First-principles data

Crystal; Space group; System; Theory; Mean density of states in a window of roughly ±0.4 eV centred on EF [states/eV per atom]
Zn4Ni3Pt; Pmmm, orthorhombic; -; LDA; 0.347
Os7Yb4Ge6; Im-3m, cubic; neutral germanium vacancy, 34-atom cell; HSE06; 0.606